Compound	Space group	Functional	Remark	E_f [eV per atom]	lab value
In2AsSb	P-4m2	PET-OMAD-S (machine-learned potential)	-	-0.12	-
MgHfO3	R3c	DFT (PBE)	-	-3.22	-
CuMnV2Te7	C2	PET-OMat-S (machine-learned potential)	doubtful: it relaxed to a cell whose proportions differ from the given one's by over 8%	-0.04	-
alpha-cristobalite SiO2	-	DFT (PBEsol)	doubtful: it includes the strain energy of another functional's geometry	-2.88	formation enthalpy -909.5 kJ/mol (α-cristobalite, 298 K)